Computed values

DFT (r2SCAN) predicts that wurtzite CdO has a cadmium 4d occupation number per atom of 9.9, a cadmium 4d band centre (filled states only, valence band top at zero) of -6.50 eV, an oxygen 2p occupation number per atom of 5.3 and an oxygen 2p band centre (filled states only, valence band top at zero) of -1.96 eV. DFT (r2SCAN) gives Rh<sub>4</sub>Ca<sub>2</sub>GeSb<sub>3</sub> (P-4m2) an antimony 5s occupation number per atom of 1.6, an occupied Sb 5s band center relative to the Fermi level of -10.31 eV, an antimony 5p occupation number per atom of 3.5 and an occupied Sb 5p band center relative to the Fermi level of -3.92 eV. DFT (r2SCAN) gives Au<sub>5</sub>Y<sub>3</sub> (P-62m) an yttrium 4d occupation number per atom of 2.1, an occupied Y 4d band center relative to the Fermi level of -2.95 eV, a gold 5d occupation number per atom of 9.6 and an occupied Au 5d band center relative to the Fermi level of -5.05 eV. DFT (r2SCAN) gives FeVSi (Pnma) a vanadium 3d occupation number per atom of 4.1, an occupied V 3d band center relative to the Fermi level of -2.01 eV, an iron 3d occupation number per atom of 6.9, an occupied Fe 3d band center relative to the Fermi level of -2.81 eV, a silicon 3p occupation number per atom of 3.1 and an occupied Si 3p band center relative to the Fermi level of -4.12 eV. r2SCAN+rVV10 predicts that Al<sub>2</sub>KCsCl<sub>8</sub> (R-3) has a cesium 5p occupation number per atom of 6.0, a cesium 5p band centre (filled states only, valence band top at zero) of -5.42 eV, a potassium 3p occupation number per atom of 6.0, a potassium 3p band centre (filled states only, valence band top at zero) of -10.90 eV, an aluminum 3p occupation number per atom of 1.5 and a chlorine 3p occupation number per atom of 5.5. r2SCAN+U gives Rb<sub>2</sub>Ni(H<sub>2</sub>P<sub>2</sub>O<sub>7</sub>)<sub>2</sub>·2H<sub>2</sub>O (P-1) a rubidium 4p occupation number per atom of 6.0, a rubidium 4p band centre (filled states only, valence band top at zero) of -8.27 eV, a nickel 3d occupation number per atom of 8.2, a nickel 3d band centre (filled states only, valence band top at zero) of -1.61 eV, a hydrogen 1s occupation number per atom of 0.4 and a hydrogen 1s band centre (filled states only, valence band top at zero) of -7.20 eV. DFT (r2SCAN) predicts that AlCuMn<sub>4</sub>C<sub>2</sub> (P-6m2) has a carbon 2p occupation number per atom of 3.4 and an occupied C 2p band center relative to the Fermi level of -5.24 eV. DFT (r2SCAN) predicts that FeCoNi<sub>4</sub>S<sub>8</sub> (F-43m) has a sulfur 3p occupation number per atom of 4.6 and an occupied S 3p band center relative to the Fermi level of -3.86 eV. r2SCAN+U gives CrTiWO6 (P42nm) an oxygen 2p occupation number per atom of 4.9 and an oxygen 2p band centre (filled states only, valence band top at zero) of -4.21 eV. DFT (r2SCAN) predicts that SnAl<sub>2</sub>AgBa (I4mm) has a barium 5p occupation number per atom of 6.0, an occupied Ba 5p band center relative to the Fermi level of -13.72 eV, a silver 4d occupation number per atom of 9.8, an occupied Ag 4d band center relative to the Fermi level of -5.54 eV, an aluminum 3p occupation number per atom of 2.3 and an occupied Al 3p band center relative to the Fermi level of -3.06 eV. DFT (r2SCAN) predicts that GaPdEr (Pnma) has an erbium 5d occupation number per atom of 2.0, an occupied Er 5d band center relative to the Fermi level of -2.60 eV, a palladium 4d occupation number per atom of 9.2, an occupied Pd 4d band center relative to the Fermi level of -3.65 eV, a gallium 4s occupation number per atom of 1.2 and an occupied Ga 4s band center relative to the Fermi level of -6.69 eV. r2SCAN+rVV10 predicts that PaHBr2 (P63/mmc) has a bromine 4p occupation number per atom of 5.1 and an occupied Br 4p band center relative to the Fermi level of -5.28 eV. DFT (r2SCAN) predicts that Ga<sub>2</sub>BaB<sub>2</sub>O<sub>7</sub> (Cmcm) has a boron 2p occupation number per atom of 1.1, a boron 2p band centre (filled states only, valence band top at zero) of -4.51 eV, an oxygen 2p occupation number per atom of 5.0 and an oxygen 2p band centre (filled states only, valence band top at zero) of -2.29 eV. r2SCAN+rVV10 gives Rb3Pb2Br3Cl4 (Imm2) a rubidium 4p occupation number per atom of 6.0, a rubidium 4p band centre (filled states only, valence band top at zero) of -10.24 eV, a lead 6s occupation number per atom of 1.9, a lead 6s band centre (filled states only, valence band top at zero) of -6.56 eV, a lead 6p occupation number per atom of 1.4 and a bromine 4p occupation number per atom of 5.5. r2SCAN+rVV10 gives LaPTe (P2<sub>1</sub>/m) a tellurium 5s occupation number per atom of 1.7, an occupied Te 5s band center relative to the Fermi level of -10.29 eV, a tellurium 5p occupation number per atom of 4.4 and an occupied Te 5p band center relative to the Fermi level of -1.93 eV. r2SCAN+rVV10 gives HSO<sub>3</sub>F (P2<sub>1</sub>2<sub>1</sub>2<sub>1</sub>) a hydrogen 1s occupation number per atom of 0.4, a hydrogen 1s band centre (filled states only, valence band top at zero) of -8.17 eV, a sulfur 3p occupation number per atom of 1.3, a sulfur 3p band centre (filled states only, valence band top at zero) of -5.96 eV, an oxygen 2p occupation number per atom of 4.8 and an oxygen 2p band centre (filled states only, valence band top at zero) of -2.47 eV.